Relaxed structures from a DFT study of interstitial O near the interface of Al2O3 on cation-terminated In0.5Ga0.5As(001)

They can include metastable forms and reference structures, such as a clean host or a free molecule. Learned potentials proposed many of the starting structures, and made any amorphous part.

A periodic cell (Al58As48Ga28H2In28O99, charge -1, net moment 1 μB), relaxed in r2SCAN:
263
Lattice="11.849 0 0 0 11.7451 0 0.4268 0.5867 31.418" pbc="T T T"
Ga 9.167 3.09 0.036
O 7.844 10.529 0.165
Ga 2.696 3.42 0.347
In 11.396 6.594 0.3
In 6.153 0.057 0.469
O 10.638 11.712 0.825
Ga 2.955 9.145 0.87
Ga 8.802 9.117 0.914
As 7.64 1.852 1.65
As 4.29 4.91 1.579
As 10.226 4.699 1.676
As 7.362 7.402 1.806
As 1.528 7.485 1.839
As 1.725 1.681 1.863
As 4.429 10.645 2.028
As 10.217 10.644 2.146
In 5.881 3.365 3
In 11.873 3.2 3.11
Ga 8.839 6.104 3.246
Ga 2.987 6.076 3.286
In 0.157 9.149 3.336
Ga 3.044 0.391 3.426
Ga 8.811 0.414 3.388
In 5.97 8.985 3.353
As 4.471 1.879 4.731
As 10.265 1.867 4.742
As 1.581 4.634 4.718
As 7.492 4.648 4.704
As 10.269 7.644 4.666
As 4.27 7.62 4.778
As 1.705 10.605 4.837
As 7.512 10.567 4.786
In 11.869 6.178 6.149
In 5.952 0.328 6.23
In 11.859 0.345 6.175
Ga 3.008 3.249 6.18
Ga 8.896 3.271 6.207
In 5.946 6.165 6.17
Ga 8.934 9.102 6.176
Ga 3.01 9.112 6.279
As 7.559 7.642 7.645
As 10.295 10.577 7.645
As 1.65 1.777 7.658
As 7.579 1.774 7.694
As 4.365 4.703 7.666
As 10.28 4.729 7.661
As 1.617 7.624 7.675
As 4.374 10.596 7.712
Ga 2.996 0.313 9.136
Ga 8.952 0.296 9.122
In 5.976 3.255 9.135
In 11.895 3.251 9.109
Ga 3.01 6.17 9.108
Ga 8.931 6.191 9.11
In 5.984 9.114 9.135
In 11.877 9.112 9.121
As 4.379 1.779 10.594
As 10.324 1.759 10.597
As 1.637 4.736 10.583
As 7.588 4.734 10.596
As 4.392 7.608 10.587
As 10.306 7.623 10.603
As 1.623 10.584 10.587
As 7.597 10.57 10.598
In 6.031 0.344 12.038
Ga 3.009 3.27 12.009
Ga 8.973 3.267 12.025
Ga 2.985 9.075 11.981
Ga 8.942 9.079 12.049
In 11.907 0.296 12.097
In 6.017 6.19 12.097
In 11.916 6.183 12.098
As 4.383 10.538 13.363
As 7.62 1.847 13.504
As 1.642 1.857 13.496
As 4.394 4.69 13.503
As 10.295 10.52 13.52
As 10.348 4.674 13.564
As 7.641 7.623 13.597
As 1.654 7.678 13.564
Ga 3.067 0.31 14.743
Ga 8.986 0.336 14.902
Ga 3.044 6.159 14.941
In 5.981 9.182 14.899
In 5.961 3.231 15.011
In 11.932 3.257 15.117
Ga 9.011 6.099 15.073
In 11.8 9.027 15.073
As 1.61 10.736 16.203
As 4.507 1.492 16.325
As 7.467 10.796 16.312
As 4.504 7.596 16.376
As 10.378 1.616 16.505
As 7.642 4.571 16.53
As 1.778 4.742 16.498
As 10.386 7.463 16.687
Ga 2.914 9.093 17.391
Ga 8.776 9.145 17.49
Ga 3.095 2.939 17.618
In 6.425 6.483 17.785
In 0.445 0.516 18.015
Ga 8.894 2.864 18.002
O 1.551 8.032 18.138
In 6.113 0.428 18.273
In 0.51 6.221 18.309
O 7.397 8.196 18.382
O 1.653 2.147 18.574
O 7.89 1.521 18.914
O 4.377 3.351 18.926
H 9.657 3.76 19.014
O 2.847 10.056 19.073
O 8.786 10.194 19.114
O 3.422 6.04 19.492
O 4.371 0.725 19.582
Al 1.398 9.015 19.575
O 5.764 10.273 19.67
O 0.78 4.646 19.758
Al 4.631 4.856 19.771
O 6.12 5.85 19.778
Al 7.26 9.328 19.755
O 11.544 9.356 19.818
O 11.718 11.78 19.95
Al 1.203 2.978 20.062
Al 10.242 10.666 20.116
Al 4.083 10.81 20.13
O 11.845 6.978 20.456
Al 4.427 2.265 20.563
Al 8.069 1.49 20.734
O 11.516 2.522 20.799
O 6.329 2.219 20.878
O 2.324 8.337 20.923
Al 3.159 6.831 20.978
O 9.633 0.509 21.096
O 2.657 2.949 21.072
Al 0.521 5.533 21.242
O 7.255 8.23 21.182
Al 6.261 6.731 21.346
Al 11.064 8.362 21.322
O 4.812 4.04 21.357
O 9.648 9.562 21.398
O 8.625 3.112 21.486
Al 11.486 0.87 21.626
O 3.255 10.631 21.78
Al 10.354 3.305 21.931
Al 6.769 3.702 21.893
O 7.403 11.934 21.898
O 2.188 5.68 21.976
O 4.613 6.945 21.965
O 4.363 1.206 22.155
O 11.022 4.926 22.222
O 6.987 5.452 22.339
O 1.319 0.941 22.37
Al 3.134 4.096 22.421
O 9.962 7.408 22.45
Al 2.223 9.259 22.448
Al 8.558 8.567 22.479
O 0.407 9.063 22.501
Al 6.043 1.092 22.595
Al 9.048 11.495 22.784
Al 2.935 12.109 22.813
O 10.933 11.445 23
O 11.076 2.321 23.224
O 6.582 2.699 23.336
Al 10.34 6.05 23.482
O 1.672 3.76 23.586
O 2.95 8.113 23.611
O 4.228 4.759 23.681
O 8.615 9.973 23.651
Al 1.113 2.073 23.776
Al 3.875 6.571 23.794
O 7.673 7.695 23.809
Al 11.878 10.236 23.797
O 8.911 1.163 23.926
Al 7.328 5.999 24.03
O 1.865 10.35 24.04
O 9.01 5.177 24.202
O 2.87 1.294 24.347
O 6.237 0.461 24.358
O 11.825 6.369 24.419
Al 7.404 1.777 24.572
Al 1.254 5.117 24.715
O 5.362 6.826 24.701
Al 10.38 1.686 24.891
Al 8.244 8.942 25.079
Al 2.476 8.997 25.076
O 12.161 1.455 25.209
Al 5.11 4.639 25.225
O 6.865 4.784 25.223
O 2.7 5.958 25.227
O 11.084 9.548 25.201
O 6.427 9.553 25.369
O 9.547 7.559 25.517
Al 8.613 4.143 25.68
Al 11.48 7.775 25.682
O 10.322 3.37 25.755
Al 6.156 11.23 25.846
Al 3.771 1.46 25.873
O 4.706 3.02 25.946
Al 5.474 8.165 25.874
O 7.916 2.519 26.019
O 1.319 8.326 26.187
O 3.806 8.761 26.185
O 9.825 0.492 26.262
O 1.114 4.306 26.288
O 4.649 11.803 26.531
O 8.666 9.701 26.668
Al 10.361 10.501 26.671
Al 0.816 1.041 26.815
O 4.608 5.365 26.874
Al 2.695 5.112 27.006
O 11.215 6.599 27.044
Al 9.448 6.672 27.04
O 6.654 7.48 27.049
O 12.194 11.148 26.97
O 2.47 1.488 27.108
Al 11.496 3.67 27.081
O 8.798 5.063 27.204
O 7.031 12.047 27.196
Al 8.545 1.274 27.363
Al 2.694 8.095 27.573
Al 4.942 3.669 27.721
O 11.627 2.066 27.836
O 1.992 6.464 27.959
Al 7.689 8.856 28.021
Al 5.687 6.341 28.11
O 3.188 3.818 28.184
O 10.896 9.471 28.194
O 6.348 4.622 28.443
Al 12.18 6.245 28.448
O 8.936 7.491 28.446
O 4.247 7.559 28.381
O 6.098 9.711 28.422
Al 5.495 12.101 28.358
O 4.987 2.092 28.451
O 8.817 2.664 28.451
Al 0.483 10.397 28.533
O 2.069 9.518 28.645
Al 3.16 1.97 28.736
Al 8.1 4.216 28.66
O 11.839 4.527 28.658
O 9.346 12.074 28.862
Al 10.741 1.347 29.246
O 3.779 11.907 29.155
Al 5.265 8.552 29.434
Al 10.044 8.507 29.458
O 8.501 9.543 29.479
O 11.977 11.769 29.603
O 6.268 7.112 29.717
O 11.525 7.248 29.678
Al 3.097 10.464 29.762
Al 8.162 11.191 29.819
O 6.594 12.045 29.827
O 1.804 2.192 29.884
Al 0.707 3.587 30.014
O 8.535 4.714 30.312
O 10.984 2.708 30.489
O 4.241 9.364 30.591
H 4.136 3.33 30.773
O 1.512 4.696 31.095
O 10.39 8.773 31.223
O 2.188 10.745 31.243
In 1.091 0.766 31.4
In 7.002 6.052 31.383

A periodic cell (Al58As48Ga28H2In28O99, charge -2), relaxed in r2SCAN:
263
Lattice="11.849 0 0 0 11.7451 0 0.4268 0.5867 31.418" pbc="T T T"
In 6.433 6.037 0.069
O 5.053 7.698 0.103
Ga 9.05 3.358 0.157
In 0.171 6.08 0.239
Ga 2.697 3.351 0.258
In 6.195 0.17 0.386
Ga 9.155 9.527 0.481
Ga 3.633 8.744 0.648
As 4.446 4.749 1.52
As 7.715 1.858 1.674
As 1.75 7.583 1.708
As 7.908 7.592 1.663
As 1.72 1.664 1.775
As 10.345 4.752 1.755
As 4.494 10.65 1.897
As 10.575 10.866 1.914
In 0.099 3.186 3.143
In 5.985 3.281 3.058
Ga 3.175 6.135 3.136
In 6.202 9.017 3.082
In 0.143 9.128 3.176
Ga 3.086 0.316 3.317
Ga 9.051 0.402 3.257
Ga 9.04 6.189 3.266
As 1.761 4.665 4.604
As 7.611 4.688 4.649
As 4.496 7.66 4.619
As 7.686 10.567 4.642
As 4.505 1.802 4.685
As 10.443 7.636 4.709
As 1.74 10.542 4.725
As 10.366 1.85 4.756
In 0.122 0.301 6.138
In 6.082 0.273 6.116
Ga 3.102 3.242 6.118
In 0.195 6.138 6.119
In 6.051 6.183 6.112
Ga 3.141 9.097 6.13
Ga 9.044 9.124 6.119
Ga 8.98 3.287 6.168
As 1.732 1.777 7.61
As 7.646 1.765 7.629
As 4.455 4.711 7.607
As 10.387 4.726 7.623
As 1.76 7.636 7.613
As 7.656 7.656 7.6
As 4.468 10.579 7.624
As 10.378 10.58 7.628
Ga 3.086 0.301 9.069
Ga 9.012 0.299 9.087
In 6.043 3.241 9.082
In 11.963 3.225 9.085
Ga 3.098 6.163 9.071
Ga 9.021 6.196 9.066
In 6.049 9.1 9.088
In 11.971 9.089 9.068
As 1.7 4.733 10.549
As 7.652 4.731 10.548
As 1.695 10.583 10.542
As 4.438 1.776 10.558
As 10.374 1.754 10.581
As 4.458 7.604 10.568
As 10.381 7.624 10.575
As 7.646 10.57 10.565
In 6.071 0.332 12.018
Ga 3.054 3.259 11.988
Ga 9.01 3.263 12.009
Ga 3.033 9.068 11.962
Ga 8.989 9.075 12.021
In 11.958 0.276 12.069
In 6.071 6.169 12.074
In 11.967 6.165 12.08
As 4.415 10.536 13.358
As 7.643 1.845 13.494
As 1.672 1.852 13.483
As 4.428 4.685 13.493
As 10.329 10.515 13.506
As 10.375 4.676 13.554
As 7.672 7.621 13.58
As 1.684 7.677 13.554
Ga 3.086 0.3 14.748
Ga 8.995 0.318 14.896
Ga 3.059 6.147 14.941
In 5.999 9.167 14.903
In 5.974 3.217 15.021
In 11.942 3.245 15.114
Ga 9.029 6.099 15.076
In 11.813 9.014 15.077
As 1.611 10.735 16.211
As 4.498 1.492 16.344
As 7.467 10.794 16.322
As 4.499 7.596 16.39
As 10.367 1.61 16.501
As 7.652 4.571 16.537
As 1.768 4.746 16.505
As 10.384 7.465 16.705
Ga 2.889 9.081 17.418
Ga 8.757 9.142 17.527
Ga 3.058 2.93 17.637
In 6.42 6.475 17.803
In 0.412 0.505 18.033
Ga 8.88 2.835 18.029
O 1.5 8.045 18.159
In 6.087 0.418 18.31
In 0.503 6.211 18.358
O 7.386 8.188 18.425
O 1.595 2.158 18.583
O 7.862 1.511 18.946
O 4.338 3.344 18.93
H 9.649 3.73 19.034
O 2.822 10.04 19.092
O 8.759 10.192 19.144
O 3.338 6.013 19.497
O 4.328 0.718 19.591
Al 1.355 9.023 19.606
O 5.743 10.277 19.686
O 0.699 4.638 19.792
Al 4.572 4.848 19.786
O 6.062 5.847 19.777
Al 7.24 9.321 19.807
O 11.515 9.37 19.9
O 11.658 11.798 19.958
Al 1.137 2.967 20.09
Al 10.197 10.669 20.171
Al 4.048 10.809 20.156
O 11.78 6.977 20.507
Al 4.375 2.249 20.593
Al 8.023 1.472 20.781
O 6.277 2.186 20.908
O 11.465 2.516 20.857
O 2.256 8.32 20.948
Al 3.078 6.805 20.989
O 9.588 0.503 21.14
O 2.606 2.933 21.072
O 7.199 8.225 21.235
Al 0.426 5.52 21.29
O 4.771 4.014 21.353
Al 6.214 6.714 21.356
Al 11.02 8.371 21.404
O 9.58 9.564 21.445
O 8.569 3.093 21.523
Al 11.44 0.861 21.68
O 3.201 10.621 21.774
Al 6.706 3.69 21.924
O 4.554 6.899 21.936
O 7.351 11.909 21.931
Al 10.294 3.278 22.002
O 2.115 5.654 21.995
O 4.29 1.18 22.184
O 10.918 4.914 22.251
O 1.254 0.923 22.417
Al 3.044 4.054 22.448
O 6.939 5.447 22.36
O 9.893 7.41 22.488
Al 2.183 9.254 22.474
Al 5.977 1.075 22.617
Al 8.499 8.571 22.567
O 0.364 9.066 22.602
Al 9.006 11.482 22.84
Al 2.858 12.067 22.875
O 10.89 11.425 23.03
O 11.025 2.288 23.291
O 6.515 2.687 23.361
Al 10.257 6.055 23.53
O 1.584 3.724 23.593
O 2.993 8.127 23.584
O 4.182 4.719 23.653
O 8.593 9.975 23.731
Al 3.832 6.539 23.768
O 8.832 1.173 23.946
Al 1.033 2.025 23.875
O 7.631 7.713 23.912
Al 11.871 10.28 23.905
O 1.913 10.386 24.044
Al 7.223 6.01 24.075
O 8.923 5.201 24.26
O 6.138 0.46 24.366
O 2.763 1.329 24.369
O 11.767 6.347 24.389
Al 7.319 1.76 24.61
O 5.382 6.748 24.607
Al 1.186 5.122 24.687
Al 10.293 1.646 24.96
Al 2.526 8.979 25.083
Al 5.035 4.618 25.214
O 6.796 4.739 25.248
O 2.675 5.912 25.173
Al 8.248 8.986 25.209
O 12.065 1.337 25.319
O 6.383 9.6 25.393
O 11.089 9.704 25.362
O 9.581 7.589 25.51
O 10.246 3.37 25.745
Al 8.531 4.125 25.709
Al 11.471 7.85 25.678
Al 5.553 8.107 25.759
Al 5.953 11.244 25.847
Al 3.577 1.51 25.925
O 4.561 3.048 25.963
O 1.301 8.239 25.967
O 7.824 2.501 26.076
O 3.889 8.575 26.125
O 1.044 4.331 26.266
O 9.686 12.232 26.281
O 4.429 11.813 26.513
O 4.564 5.421 26.848
O 8.626 9.618 26.847
Al 10.317 10.529 26.927
Al 0.59 1.102 27.043
Al 2.63 5.149 26.959
Al 9.488 6.631 27.005
O 11.245 6.62 27.014
O 6.696 7.457 26.968
O 2.269 1.612 27.143
Al 11.404 3.773 27.074
O 8.801 5.015 27.247
O 6.775 12.092 27.175
Al 8.346 1.192 27.349
Al 2.902 8.065 27.619
Al 4.845 3.764 27.718
O 11.864 11.385 27.675
O 2.025 6.517 27.94
O 11.381 2.231 27.952
Al 5.724 6.387 28.095
O 3.092 3.914 28.194
O 2.252 9.513 28.189
Al 7.714 8.561 28.255
O 10.9 9.387 28.261
O 6.296 4.647 28.422
Al 12.202 6.355 28.428
Al 5.294 12.261 28.383
O 4.87 2.221 28.459
O 9.07 7.333 28.49
O 4.382 7.549 28.544
O 8.699 2.635 28.599
O 11.818 4.644 28.623
O 8.979 11.948 28.734
Al 3.01 2.087 28.756
Al 8.025 4.281 28.766
O 6.365 9.738 28.759
O 3.595 12.099 29.124
Al 10.144 1.646 29.262
Al 2.781 10.59 29.382
Al 11.671 10.629 29.378
O 6.601 7.191 29.494
Al 10.149 8.407 29.496
Al 7.75 10.9 29.61
Al 5.308 8.61 29.71
O 8.576 9.305 29.7
O 11.535 7.119 29.843
O 6.385 12.118 29.807
O 1.622 2.272 29.904
Al 0.521 3.646 29.974
O 11.031 12.168 30.161
O 3.963 9.697 30.283
O 1.357 10.867 30.338
O 8.306 4.826 30.449
O 10.759 3.015 30.555
H 4.067 3.34 30.597
O 10.89 9.452 30.797
O 1.491 4.766 31.034
In 0.796 0.823 31.408
O 8.135 11.126 31.401

A periodic cell (Al58As48Ga28H2In28O99, charge -2), relaxed in r2SCAN:
263
Lattice="11.849 0 0 0 11.7451 0 0.4268 0.5867 31.418" pbc="T T T"
O 7.693 10.307 0.106
Ga 9.074 3.35 0.2
In 6.342 5.911 0.224
O 5.024 7.629 0.214
Ga 2.597 3.348 0.288
In 11.733 6.402 0.271
In 6.308 0.039 0.603
Ga 3.561 8.726 0.642
Ga 9.037 9.155 0.707
As 4.389 4.634 1.618
As 1.605 1.607 1.743
As 7.778 1.823 1.747
As 10.345 4.755 1.78
As 1.744 7.535 1.75
As 7.692 7.447 1.908
As 4.437 10.598 1.932
As 10.491 10.705 1.893
In 0.088 3.161 3.15
In 5.985 3.199 3.124
Ga 3.129 6.075 3.183
In 6.056 8.982 3.239
In 0.161 9.098 3.197
Ga 3.002 0.309 3.292
Ga 9.074 0.304 3.292
Ga 9.018 6.091 3.365
As 4.458 1.736 4.707
As 1.722 4.619 4.654
As 7.587 4.604 4.731
As 4.402 7.585 4.725
As 10.435 7.599 4.734
As 7.653 10.524 4.689
As 10.362 1.8 4.771
As 1.719 10.521 4.76
In 6.043 0.228 6.149
Ga 3.079 3.197 6.144
Ga 9.026 9.073 6.142
In 0.106 0.27 6.169
Ga 8.962 3.2 6.212
In 0.162 6.1 6.157
In 6.028 6.131 6.161
Ga 3.078 9.063 6.191
As 1.716 1.739 7.646
As 4.426 4.665 7.644
As 10.362 4.671 7.65
As 7.639 7.615 7.63
As 10.354 10.544 7.649
As 7.612 1.708 7.671
As 1.712 7.596 7.666
As 4.437 10.538 7.663
Ga 3.069 0.269 9.1
Ga 8.992 0.252 9.111
In 6.024 3.206 9.11
In 11.949 3.191 9.11
Ga 3.075 6.129 9.098
Ga 9.004 6.152 9.084
In 6.031 9.064 9.108
In 11.936 9.061 9.101
As 4.421 1.746 10.587
As 10.355 1.72 10.598
As 1.68 4.702 10.574
As 7.635 4.698 10.569
As 4.44 7.573 10.589
As 10.354 7.588 10.6
As 7.626 10.531 10.589
As 1.674 10.552 10.564
In 6.064 0.307 12.032
Ga 3.042 3.237 12.004
Ga 9.001 3.237 12.02
Ga 3.019 9.045 11.973
Ga 8.971 9.044 12.038
In 11.945 0.252 12.081
In 6.062 6.146 12.084
In 11.954 6.142 12.095
As 4.405 10.514 13.366
As 1.66 1.83 13.49
As 7.637 1.823 13.505
As 4.42 4.669 13.502
As 10.314 10.493 13.514
As 10.364 4.652 13.567
As 7.658 7.597 13.596
As 1.674 7.656 13.565
Ga 3.078 0.284 14.744
Ga 8.996 0.306 14.902
Ga 3.065 6.142 14.944
In 5.989 9.15 14.908
In 5.972 3.204 15.016
In 11.936 3.222 15.116
Ga 9.018 6.081 15.076
In 11.804 8.998 15.074
As 1.603 10.723 16.197
As 4.491 1.486 16.337
As 7.459 10.784 16.317
As 4.491 7.596 16.405
As 10.367 1.595 16.513
As 7.636 4.567 16.538
As 1.778 4.726 16.487
As 10.369 7.458 16.702
Ga 2.882 9.092 17.428
Ga 8.748 9.14 17.526
Ga 3.079 2.935 17.638
In 6.413 6.474 17.808
In 0.441 0.495 18.023
Ga 8.871 2.849 18.004
O 1.526 8.024 18.164
In 6.077 0.421 18.283
In 0.496 6.211 18.286
O 7.378 8.187 18.425
O 1.618 2.156 18.581
O 7.831 1.539 18.923
O 4.36 3.36 18.939
H 9.643 3.734 19.018
O 2.768 10.081 19.084
O 8.722 10.209 19.137
O 3.408 6.048 19.486
O 4.336 0.741 19.597
Al 1.326 8.988 19.616
O 5.707 10.274 19.66
O 0.738 4.669 19.757
Al 4.609 4.864 19.787
O 6.105 5.854 19.805
Al 7.21 9.337 19.786
O 11.455 9.365 19.774
O 11.656 11.792 19.94
Al 1.155 2.994 20.066
Al 10.178 10.694 20.122
Al 4.024 10.828 20.131
O 11.867 7.039 20.472
Al 4.382 2.277 20.589
Al 8.009 1.519 20.746
O 11.46 2.546 20.792
O 6.276 2.249 20.909
O 2.356 8.363 20.927
Al 3.138 6.838 20.973
O 9.575 0.553 21.088
O 2.617 2.972 21.063
Al 0.484 5.565 21.242
O 7.208 8.269 21.234
Al 11.018 8.406 21.322
O 4.764 4.068 21.381
Al 6.234 6.754 21.371
O 9.606 9.622 21.44
O 8.561 3.148 21.492
Al 11.425 0.886 21.604
O 3.222 10.679 21.774
Al 10.295 3.321 21.924
Al 6.724 3.742 21.922
O 7.351 11.966 21.904
O 2.154 5.707 21.968
O 4.578 6.942 21.977
O 4.304 1.234 22.186
O 10.937 4.959 22.162
O 1.232 0.97 22.339
Al 3.073 4.109 22.429
O 6.951 5.493 22.384
O 9.907 7.448 22.427
O 0.43 9.164 22.387
Al 2.239 9.297 22.453
Al 5.988 1.12 22.613
Al 8.519 8.637 22.555
Al 9 11.54 22.812
Al 2.841 12.144 22.827
O 10.878 11.5 22.99
O 11.009 2.377 23.24
O 6.503 2.753 23.372
Al 10.252 6.057 23.424
O 1.556 3.82 23.515
O 4.176 4.752 23.714
O 2.997 8.199 23.653
O 8.553 10.051 23.712
Al 11.855 10.269 23.732
Al 0.99 2.119 23.77
Al 3.878 6.599 23.81
O 8.847 1.252 23.912
O 7.7 7.766 23.903
O 1.872 10.416 24.025
Al 7.244 6.084 24.089
O 8.95 5.234 24.24
O 6.221 0.492 24.346
O 2.692 1.48 24.26
O 11.754 6.409 24.325
Al 7.342 1.815 24.591
Al 1.185 5.18 24.629
O 5.431 6.868 24.615
Al 10.286 1.71 24.927
O 11.033 9.43 24.957
O 2.622 6.046 25.139
Al 2.56 9.092 25.127
Al 5.107 4.481 25.191
O 6.832 4.79 25.248
Al 8.31 9.037 25.213
O 12.055 1.49 25.251
Al 11.35 7.808 25.547
O 6.409 9.621 25.453
O 9.489 7.555 25.632
O 10.238 3.415 25.743
Al 8.547 4.173 25.717
Al 3.543 1.446 25.795
Al 5.587 8.138 25.838
Al 5.856 11.264 25.784
O 4.631 2.932 25.968
O 4.171 11.573 25.968
O 7.779 2.549 26.087
O 1.083 4.355 26.195
O 1.209 8.594 26.169
O 3.87 8.573 26.245
O 9.609 0.58 26.283
O 4.595 5.366 26.767
Al 0.622 1.122 26.912
Al 2.697 5.161 26.858
O 11.321 6.592 26.94
O 8.621 9.665 26.884
Al 11.469 3.742 27.022
O 2.306 1.561 27.092
Al 9.55 6.593 27.095
O 6.729 7.488 27.063
O 11.953 11.261 27.135
O 6.558 12.155 27.214
Al 8.244 1.243 27.347
O 8.814 4.996 27.306
Al 9.988 10.799 27.359
Al 0.69 9.688 27.507
Al 4.85 3.749 27.712
O 2.131 6.55 27.84
Al 3.088 8.045 27.794
O 11.406 2.171 27.87
O 3.088 3.901 28.098
O 10.979 9.331 28.139
Al 5.85 6.369 28.177
Al 0.474 6.274 28.333
Al 7.866 8.589 28.306
O 6.315 4.618 28.413
O 2.199 9.489 28.392
O 4.868 2.268 28.593
O 8.68 2.559 28.623
O 11.897 4.597 28.567
O 9.181 7.326 28.574
O 8.974 11.813 28.578
Al 5.413 0.615 28.661
Al 2.995 2.093 28.713
O 4.498 7.5 28.66
Al 8.036 4.233 28.813
O 6.538 9.691 28.949
O 3.661 12.029 29.006
Al 10.236 1.731 29.272
Al 10.34 8.399 29.541
O 6.695 7.113 29.624
O 11.821 7.232 29.647
O 8.863 9.41 29.638
Al 2.843 10.631 29.648
Al 7.85 10.856 29.733
O 1.63 2.258 29.847
Al 5.471 8.543 29.848
O 6.568 12.175 29.95
Al 0.578 3.672 30.011
O 10.97 12.195 30.13
O 4.11 9.64 30.236
O 10.762 3.112 30.485
O 8.281 4.742 30.492
H 4.011 3.415 30.624
O 1.851 10.836 31.003
O 1.453 4.796 31.07
O 10.652 8.574 31.314
In 0.673 0.678 31.378
